| crystal | space group | system | method | remark | result |
|---|---|---|---|---|---|
| Ti<sub>2</sub>FeIr | P4/mmm, #123 | neutral Fe vacancy, 32-atom cell, chemical potentials of the pure elements | MS0 | doubtful: it includes the strain energy of another functional's geometry | defect formation energy 1.54 eV |
| AuGa<sub>2</sub> | I4/mmm, #139 | Sn on the Ga site, doped at 1 in 16, biaxially strained by -1% in the (001) plane | rev-vdW-DF2 | doubtful: it includes the strain energy of another functional's geometry | substitution energy 0.32 eV |
| AcAt<sub>3</sub> | P6<sub>3</sub>/m, #176 | - | PBEsol | - | mean electron mass 0.68 m_e |
| TiSi | Cmmm, #65 | (100) surface plane, d<sub>slab</sub> = 5.4 Å | r²SCAN+rVV10 | doubtful: it includes the strain energy of another functional's geometry | surface energy 1.86 J/m2 |
| TlSe-type In<sub>0.5</sub>Ga<sub>0.5</sub>Te | - | Ni on the In site, site fraction 1/8 | r2SCAN | doubtful: the cell's symmetry or starting geometry may have kept it from a lower structure | mean distance from the doped site to its 10 nearest neighbours 3.392 Å |
| VSi<sub>2</sub> | I4/mmm, #139 | neutral Si vacancy, cell size N<sub>atoms</sub> = 27 | OFR2 | - | density of states within about 0.4 eV of the Fermi level 0.558 states/eV per atom |
| Mg<sub>2</sub>ZrPt<sub>3</sub> | P-3m1, #164 | neutral Mg vacancy (site 1 of 3), 36-atom cell, chemical potentials of the pure elements | r²SCAN+SOC | doubtful: it includes the strain energy of another functional's geometry | defect formation energy 2.89 eV |
| Ru<sub>2</sub>BiO<sub>6</sub> | P-31m, #162 | - | MACE-MPA-0 (machine-learned potential) | without LO-TO splitting | top optical phonon 502 cm-1 |
| paolovite (Pd<sub>2</sub>Sn) | - | Ni on the Sn site, site fraction 1/8 | PBEsol | - | density of states within about 0.4 eV of the Fermi level 0.513 states/eV per atom |
| Rb2NaTlF6 | Fm-3m | Sn substituting for Tl, 1 in 4 | r2SCAN | doubtful | net spin moment of the cell 0.408 μB; largest spin moment on one atom 0.033 μB |
| MgScZn3 | P21/m | neutral Zn vacancy (9-fold site), 40-atom cell | HSEsol | - | density of states within about 0.4 eV of the Fermi level 0.399 states/eV per atom |
| Au<sub>8</sub>Cu | I4/mmm, #139 | neutral O interstitial, cell size N<sub>atoms</sub> = 27 | r²SCAN+D3(BJ) | - | density of states within about 0.4 eV of the Fermi level 0.254 states/eV per atom |